DFT results

Task: estimate the r2SCAN+rVV10 result for Pd ad-cluster of 6 atoms on Cu(100) (lowest form found, unreacted with the surface) (remark: this method missed its lab check; a larger cell may hold a lower, longer shape).
Answer: binding energy per atom against isolated adatoms (positive if bound) 0.31 eV, binding energy per atom against free atoms (positive if bound) 4.29 eV, energy to split into adsorbed clusters of 4 and 2 atoms 0.65 eV and energy to split into adsorbed clusters of 3 and 3 atoms 0.70 eV

Q: What does HSE06+D3(BJ)//r2SCAN+rVV10 give for Bi2 supported on H-capped Si(111), with a single H atom per top-layer Si atom (lowest form found, unreacted with the surface) (remark: the same calculation in r2SCAN+rVV10 missed its lab check; rests on an intact structure that is metastable against reacting with the surface)?
A: The binding energy per atom against isolated adatoms (positive if bound) is 1.09 eV and the energy to detach one atom as an isolated adatom is 2.17 eV.